Calculations on the reaction Ti-O + H2S → Ti-SH + H-O of one molecule with one Ti-O bond in amorphous phase of TiO2 (at one 1.94 Å bond picked as typical, with the attacked Ti bonded to 6 O, and the leaving O to 3 Ti at angles of 113° and 134° to the bond, before the molecule comes) with r2SCAN+rVV10 (remark: a learned potential made the glass) yield a Bader charge on Ti at the site of attack of 2.32 e and a net Bader charge on the departing O of -1.14 e.